First-principles data

Au₇Ca (Fm3̄m, #225), neutral Au vacancy (V_Au) (next to 10 Au and 2 Ca), 32-atom cell | PBEsol+SOC | density of electronic states g(E) within roughly 0.4 eV on either side of the Fermi level 0.355 states/eV per atom
AuSe6Br2 (P-1), neutral Au interstitial, 27-atom cell | r²SCAN+D3(BJ) (remark: doubtful: the average over energy may be far from the value at the Fermi level itself, and can even change the other way) | density of electronic states g(E) within roughly 0.4 eV on either side of the Fermi level 0.243 states/eV per atom
SrBaGe₃ (C2/c, #15) | r2SCAN | density of electronic states g(E) within roughly 0.4 eV on either side of the Fermi level 0.454 states/eV per atom
Al₂LaSi₂ (I4/mmm, #139), neutral La vacancy (V_La), 45-atom cell | MN15-L | density of electronic states g(E) within roughly 0.4 eV on either side of the Fermi level 0.388 states/eV per atom